DFT results

Task: estimate the r2SCAN result for NaSc(CO₃)₂ (space group P4̄m2).
Answer: density 1.92 g/cm³ and cohesive energy 5.91 eV/atom

Task: estimate the r2SCAN result for KNb₂O₅ (space group P2₁/m).
Answer: density 4.02 g/cm³, cohesive energy 6.20 eV/atom and states at Fermi level 0.157 per eV per atom